DFT results

Q: What does r2SCAN+rVV10 give for orthorhombic strontium zirconate (Cmcm, No. 63)?
A: The density is 5.46 g/cm³, the energy above competing phases is 7 meV/atom and the cohesive energy is 6.94 eV/atom.
In the lab, SrZrO3 (Pnma) shows a density of 5.48 g/cm³.

Task: estimate the r²SCAN result for Ag2ICl2 (Immm).
Answer: volume 27.3 Å³/atom

Q: What does r²SCAN give for monoclinic Sc5O5N (C2/m, No. 12)?
A: The formation energy is -3.30 eV/atom.

Task: estimate the r²SCAN result for Re3Co (P63/mmc).
Answer: density 18.93 g/cm³, energy above competing phases -9 meV/atom, cohesive energy 6.85 eV/atom and states at Fermi level 0.68 per eV per atom